Within HSE06 on r²SCAN geometries, an O atom (bonded to 1 Ga and 3 Zn; to 1 Ga and 2 Zn without the defect; 2.58 Å from the defect) at interstitial H (charge -1; as H on metal; nearest metals Zn at 1.6 Å, Zn at 1.7 Å, Ga at 2.7 Å, Zn at 3.1 Å and In at 3.1 Å) in underdense amorphous InGaZnO4 of density 5.24 g/cm³ (remark: such values missed their lab check; a learned potential made the glass; usually not the lowest form at this charge; the sign means little, as η is near 1) is found to have a quadrupole coupling C_Q of ¹⁷O of -2.58 MHz.